First-principles data

MACE-MPA-0 (machine-learned potential) predicts that PbGeSi6 (Cm) has a volume of 23 Å³ per atom.

HISS gives ordered In0.25Al0.75As (Cm) a computed band gap of 2.2 eV.

DFT-LDA predicts that In2Sn2Te5 (Cm) has an energy of formation of -0.2 eV per atom.

r²SCAN predicts that TaB4 (tantalum tetraboride) (P6_3/mmc) has a density of 8.536 g/cm³, a mean distance to the nearest neighbour of 1.836 Å, a lattice constant a of 2.973 Å, a lattice constant c of 11.40 Å and a mean distance from the Ta site to its 8 nearest neighbours of 2.369 Å.